DFT results

Task: estimate the PBEsol result for a neutral O self-interstitial in CuBaO₂ (P3₁21, no. 152) (36-atom cell).
Answer: mean density of states in a window of roughly ±0.4 eV centred on E_F 0.505 states/eV per atom